r²SCAN gives interstitial C next to interstitial H in 4H-SiC (P63mc) (4H polytype, charge -1, on the C site with 4 Si at 1.88 to 1.90 Å) (remark: such values missed their lab check; the frozen core may make Si's shifts 10 to 20% too large) a Si 2p initial-state CLS (binding-energy scale, perfect-crystal reference) of one atom at a distance of 3.3 Å from the defect centre of -0.92 eV and a Si 2p initial-state CLS (binding-energy scale, perfect-crystal reference) of one atom at a distance of 4.1 Å from the defect centre of -0.63 eV.